Computed values

gamma-TiCu (space group P4/nmm, #129), at 4 GPa by DFT (PBE) => a-axis lattice constant 3.092 angstrom, unit-cell edge length c 5.874 angstrom, ρ_calc 6.589 g/cm^3, mean nearest-neighbour (NN) spacing 2.581 angstrom, distance from copper to the closest atom in its first coordination shell 2.543 angstrom, longest center-to-vertex distance in the Cu coordination polyhedron 3.133 angstrom; vs observed: TiCu (amorphous) at ambient pressure: density 6.25 g/cm³; TiCu (γ, B11, P4/nmm) at ambient pressure: a = 3.107, c = 5.919 Å
W2MoSi6 (space group C222, #21), -3.6% biaxial strain in the (010) plane by DFT (LDA) => a-axis lattice constant 4.397 angstrom, unit-cell parameter b 8.094 angstrom, unit-cell edge length c 6.332 angstrom, ρ_calc 9.316 g/cm^3, mean nearest-neighbour (NN) spacing 2.464 angstrom, distance from silicon to the closest atom in its first coordination shell 2.456 angstrom
LuCo7O12 (space group Immm) by PBE+U => a-axis lattice constant 7.134 angstrom, unit-cell parameter b 7.136 angstrom, unit-cell edge length c 7.151 angstrom
ordered Ge0.5Si0.5O2 (space group P6_3, #173) by DFT (PBE) => a-axis lattice constant 5.136 angstrom, unit-cell edge length c 8.944 angstrom, ρ_calc 2.677 g/cm^3, mean nearest-neighbour (NN) spacing 1.645 angstrom, distance from oxygen to the closest atom in its first coordination shell 1.614 angstrom, longest center-to-vertex distance in the O coordination polyhedron 1.750 angstrom